Simulation summary

A defect pair of a vacancy on the oxygen sublattice and hydrogen in an interstitial position (V<sub>O</sub>–H<sub>i</sub>) in monoclinic hafnium oxide (O site with 3 Hf ligands, mean bond length 2.08 Å, net spin moment 0 μB when the charge is +1 and 1 μB when it is 0) was studied in DD-r2SCAN (remark: one charge is never the lowest (negative U); the host also self-traps holes; such values missed their lab check), where its vertical emission energy if radiative (hole capture at charge 0) equals 4.77 eV. one iridium atom incorporated on the silicon sublattice of CoSi at 0.6 Å below the Co/Si-terminated (100) face was studied in r2SCAN+rVV10 on rescaled rev-vdW-DF2 geometries (remark: the same calculation in rev-vdW-DF2 missed its lab check on pure metals; the slab may have a lower magnetic state), where its segregation energy (from the like site 4.4 Å deep, negative if this site is favored) equals -0.73 eV. Within DFT (r2SCAN), an O atom (bonded to 2 In and 1 Ga; 3.50 Å from the defect) at interstitial H (charge +1; as a hydroxyl; nearest metals In at 2.5 Å, In at 2.5 Å, In at 2.7 Å, Zn at 3.0 Å and In at 3.3 Å) in amorphous In-Ga-Zn oxide (In:Ga:Zn = 2:1:2) (remark: such values missed their lab check; a learned potential made the glass) is found to have a quadrupole coupling C_Q of ¹⁷O of 6.11 MHz and a field-gradient asymmetry η of 0.46. an extra Cl atom in amorphous Mo2C (in one cell, at the highest saddle of the easiest endless path, with nearby atoms Mo 2.25, Mo 2.30, Mo 2.32, Mo 2.38, C 2.56, Mo 2.72, Mo 2.86 Å away, without zero-point energy) was studied in DFT (r2SCAN) (remark: not checked against measurements; for H in metallic glasses such barriers are mostly above the measured ones; a learned potential made the glass), where its activation energy of permeation (per atom, from Cl2 gas) equals 3.98 eV. N on O's site with added F near the interface of amorphous SiO2 on amorphous InGaZnO4 (3.0 Å into the amorphous InGaZnO4 from interface 1) was studied in HISS (remark: one site in one model; includes a wider rearrangement of the stack; not checked against measurements), where its binding energy (positive if bound) relative to a free F atom (charge 0 before and after) equals 3.32 eV. Within PBEsol ΔSCF on r2SCAN+rVV10 geometries, a C atom (bonded to H and 2 C, and to 3 W of the surface; one of 2 alike) of intact adsorbed MgCp2 on clean (110) surface of tungsten (surface coverage 0.88 nm⁻²) (remark: its lab check passed, but had no case like this; partly dissociated, with a bond stretched by over 18%) is found to have a core-level C 1s binding energy (from the Fermi level, calibrated to one measured line) of 284.86 eV. Within DD-PBE0 on HSE06 geometries, Tc replacing Zn in ZnO (charge +1, spin 2, about Cs symmetry, nucleus: Tc with 5 O at 2.05 to 2.19 Å, part of the defect and with the most spin) (remark: not checked against measurements) is found to have a quadrupole coupling eQVzz/h of ⁹⁹Tc of -24.1 MHz. Within r2SCAN molecular dynamics, a recoiling N atom in Si3N4 (β-Si3N4 structure, on a threefold axis, bonded to 3 Si, 182-atom cell at 0 K, kicked along [-0.96 1 -0.04 0.97], 15° from pointing at a bonded neighbour, on a line that passes 0.5 Å from the Si atom 1.7 Å ahead) (remark: not checked against measurements) is found to have a threshold displacement energy (for any lasting damage) of 41.0 eV and a threshold displacement energy (for a Frenkel pair, not necessarily of the struck atom) of 41.0 eV.